When Al₃GaMg₂O₈ (C2/m) (-2.4% equibiaxial strain in (100)) is calculated with HSE06@PBE, the calculated Eg (direct) is 5.765 eV.
When yttrium niobate (P2₁/c) (+2.4% equibiaxial strain in (001)) is calculated with r²SCAN, the calculated Eg (direct) is 2.638 eV. In the lab, unstrained YNbO4 (C2/c) shows an optical gap of 4.4 eV (luminescence excitation spectrum).